First-principles data

Within r²SCAN, SnNiAg (P42/mmc) is found to have an average DOS within approximately ±0.2 eV of the Fermi level of 0.430 states/eV per atom.
Rb2BaPtO4 (I-4m2) (on the lattice of K2BaPtO4) was studied in r²SCAN, where its average DOS within approximately ±0.2 eV of the Fermi level equals 1.238 states/eV per atom.
Within GGA-PBEsol, TiMoPd (P4/nmm) (on the lattice of VMoPd) is found to have an average DOS within approximately ±0.2 eV of the Fermi level of 0.620 states/eV per atom.
Within LDA (VWN), LaZn2Ga3 (P6/mmm) is found to have an average DOS within approximately ±0.2 eV of the Fermi level of 0.420 states/eV per atom.
Within BEEF-vdW, MoNi2Ga (P4/mmm) is found to have an average DOS within approximately ±0.2 eV of the Fermi level of 0.885 states/eV per atom.
CaAu2GaGe (I4mm) (on the lattice of CaRh2GaGe) was studied in SG4, where its average DOS within approximately ±0.2 eV of the Fermi level equals 0.406 states/eV per atom.
Pt2BaP4 (Immm) was studied in GGA-PBEsol, where its average DOS within approximately ±0.2 eV of the Fermi level equals 0.226 states/eV per atom, its VRH shear modulus G equals 43.48 GPa, its VRH-averaged elastic modulus E equals 116.0 GPa, its Poisson's ratio from the Hill-averaged bulk and shear moduli equals 0.334, its longitudinal sound velocity vl (polycrystalline) equals 4.696 km/s and its transverse acoustic velocity vT in polycrystalline form equals 2.343 km/s.
Within PBEsol+SOC, RuW (Pm-3m) is found to have an average DOS within approximately ±0.2 eV of the Fermi level of 1.719 states/eV per atom, a largest single-site spin moment (m_max) of 0.428 μB and a maximum absolute site-resolved orbital moment m_orb of 0.033 μB.
PtRhWV (Pmmm) was studied in rev-vdW-DF2, where its average DOS within approximately ±0.2 eV of the Fermi level equals 0.565 states/eV per atom and its mean magnitude of the group velocity on the Fermi surface equals 5.710 10⁵ m/s.
Within HISS, HfTa2 (P-62m) is found to have an average DOS within approximately ±0.2 eV of the Fermi level of 1.069 states/eV per atom.
WCu4Al (Cmmm) was studied in optB88-vdW, where its average DOS within approximately ±0.2 eV of the Fermi level equals 0.488 states/eV per atom.
SnPtSe4 (P2/m) was studied in MGGAC, where its average DOS within approximately ±0.2 eV of the Fermi level equals 0.237 states/eV per atom.
Within GGA-PBEsol, Ag3Ti (P63/mmc) (-1% biaxial strain in the (0001) plane) is found to have an average DOS within approximately ±0.2 eV of the Fermi level of 1.073 states/eV per atom, a DOS spin polarization near EF of 23.29 %, a largest single-site spin moment (m_max) of 0.642 μB, an energy relative to the unstrained structure of 2.319 meV atom⁻¹ and an average of the two in-plane principal stresses (tension taken as positive) of -2.300 GPa.
Within r²SCAN, WMo4 (R-3m) is found to have an average DOS within approximately ±0.2 eV of the Fermi level of 0.509 states/eV per atom.
Within HSE, SnTaTi2 (P4/mmm) is found to have an average DOS within approximately ±0.2 eV of the Fermi level of 0.463 states/eV per atom, a mean magnitude of the group velocity on the Fermi surface of 4.897 10⁵ m/s, a VRH shear modulus G of 66.51 GPa, a VRH-averaged elastic modulus E of 173.1 GPa, an elastic stiffness c11 of 194.1 GPa and an elastic stiffness c12 of 139.6 GPa.
BeHgMnSe3 (Imm2) was studied in GGA-PBEsol (remark: not the ground state), where its average DOS within approximately ±0.2 eV of the Fermi level equals 0.022 states/eV per atom, its DOS spin polarization near EF equals 15.46 % and its largest single-site spin moment (m_max) equals 4.230 μB.